DFT results

compound & case & method & reaction enthalpy at 298 K [eV] \\
\hline
reaction Ir(MeCp)(cod)(g) + 7 N2H4(g) → Ir(s) + 14 HCN(g) + 33/2 H2(g) & cod: 1,5-cyclooctadiene & CCSD(T) with measured sublimation enthalpies & 10.33 \\
reaction MoO2I2(g) + 2 SiH4(g) → Mo(s) + 2 SiO(g) + 4 H2(g) + 2 I(g) & - & CCSD(T) with measured sublimation enthalpies & 4.22 \\